## Be4 Se3 Te1 (No. 215)
rSCAN results
mixing energy relative to BeTe and BeSe in the F-43m structure: 34.78 meV atom⁻¹